First-principles data

When AuCu5Sn4Bi2 (Cm) is calculated with r²SCAN, the shortest center-to-vertex distance in the Au coordination polyhedron is 2.564 Å and the maximum distance from Au to its first-shell neighbors is 3.048 Å.
We ran GFN1-xTB (tight binding) on ordered W$_{0.5}$Mo$_{0.5}$Se$_2$ (P$\bar{6}$m2) ((0001)-plane biaxial strain: +3%) (remark: without LO-TO splitting) and found that its highest optical phonon frequency at Γ is 291 cm⁻¹.
When W$_2$IrCo$_5$ (Amm2) (at the lattice parameters of Ta$_2$IrCo$_5$) is calculated with PBEsol, the N(E) within ~0.2 eV of E$_F$ is 0.737 states/eV per atom, the electron spin polarization in an energy window around E$_F$ is -2.20 % and the maximum atom-resolved spin moment is 0.615 Bohr magnetons.
When GeSb$_2$Se$_2$Te$_2$ (Imm2) (1 GPa) is calculated with SevenNet-l3i5 (machine-learned potential), the average volume per atom is 29.1 A^3/atom.